Mg<sub>2</sub>Pb<sub>5</sub>Se<sub>2</sub>Te<sub>5</sub> [R3m, #160], +1% biaxial strain in the (0001) plane by GFN1-xTB (tight binding) → strain energy E<sub>s</sub> 1.267 meV per atom, mean biaxial stress (tension positive) 0.768 GPa
Gd2Cu2In [P4/mbm] by DFT (PBEsol) (remark: doubtful) → spin polarization P close to the Fermi level -2.91 %
AgCo<sub>3</sub>Ti<sub>8</sub> [P4/mmm, #123] by MS-PBEl → magnetization M 0.15 μB per atom
Ag2Cd2InGa [Pm], +3.6% biaxial strain in the (001) plane by PET-OMAD-S (machine-learned potential) → volume per atom 20.0 Å³/atom